{"formula": "Nb₂WCN₂", "sg": "Amm2, No. 38", "case": "+4.5% shear strain between [010] and [001]", "xc": "r2SCAN", "average DOS within approximately ±0.2 eV of the Fermi level [states/eV per atom]": 0.145, "strain energy [meV atom⁻¹]": 13.80, "shearing stress (τ) [GPa]": 9.245}
{"formula": "BeSiAs₂", "sg": "I4̄2d, No. 122", "case": "on the lattice of BeSiP2", "xc": "evGW0@r2SCAN", "calculated band gap [eV]": 1.3}
{"formula": "RbNaAg2Se2Te4", "sg": "C2", "xc": "HSE06", "calculated band gap [eV]": 0.7}
{"formula": "TaB3", "sg": "C2/m", "xc": "r2SCAN", "average DOS within approximately ±0.2 eV of the Fermi level [states/eV per atom]": 0.155}
{"formula": "MgMn5SSe5", "sg": "Cm", "xc": "HSE06", "remark": "not the ground state", "cell volume per atom [Å³ per atom]": 20}
{"formula": "MgCa₂F₆", "sg": "P3̄1m, No. 162", "case": "+3% uniaxial strain along [0001], other dimensions held", "xc": "N12-SX", "calculated minimum vertical band gap [eV]": 9.191}
{"formula": "HfNbNiSi₃", "sg": "Amm2, No. 38", "xc": "r2SCAN", "calculated density [g cm⁻³]": 7.506, "nearest-neighbor distance averaged over all atoms [Å]": 2.519, "a-axis lattice constant [Å]": 3.638, "b-axis lattice constant [Å]": 3.720, "c lattice constant [Å]": 13.55, "average nearest-neighbor distance at the 10-coordinate Nb site [Å]": 2.654}
{"formula": "BeZnTe₂", "sg": "P3m1, No. 156", "xc": "GLLB-SC", "average electron effective mass [m0]": 0.36}
{"formula": "SrCaNiGa", "sg": "R3m, No. 160", "xc": "HISS+SOC", "average DOS within approximately ±0.2 eV of the Fermi level [states/eV per atom]": 0.656, "mean magnitude of the group velocity on the Fermi surface [10⁵ m/s]": 4.911}
{"formula": "ordered PbSe₀.₈Te₀.₂", "sg": "R3m, No. 160", "xc": "PBEsol", "lowest zone-center optical phonon frequency (negative if imaginary) [1/cm]": 24.60, "ε∞ (isotropic average)": 12.49, "direction-averaged n(0)": 3.534}
{"formula": "NaMgBN2", "sg": "I-4m2", "case": "-1.5% uniaxial strain along [001]", "xc": "LDA", "ε∞ (isotropic average)": 3.086, "direction-averaged n(0)": 1.757, "Δn (ne − no)": 0.231}
{"formula": "ScAlN2", "sg": "P3m1", "case": "-0.8% biaxial strain in the (0001) plane", "xc": "HSE06+BSE", "refractive index at λ = 589 nm from the Bethe–Salpeter equation": 2.499}
{"formula": "orthorhombic CsPbBr₃", "xc": "PBEsol", "calculated band gap [eV]": 2.8}
{"formula": "Pt₂NiCuAl₂", "sg": "R3m, No. 160", "case": "+6.75% shear strain between [1-100] and [11-20]", "xc": "r2SCAN+rVV10", "average DOS within approximately ±0.2 eV of the Fermi level [states/eV per atom]": 0.472, "strain energy [meV atom⁻¹]": 0.987, "shearing stress (τ) [GPa]": 0.323}
{"formula": "GaAl₄As₂N₃", "sg": "C2, No. 5", "xc": "r2SCAN", "ΔEf [eV per atom]": -0.8}
{"formula": "delafossite PtCoO₂", "case": "-1.2% biaxial strain in the (0001) plane", "xc": "PBEsol", "cell volume per atom [Å³ per atom]": 10}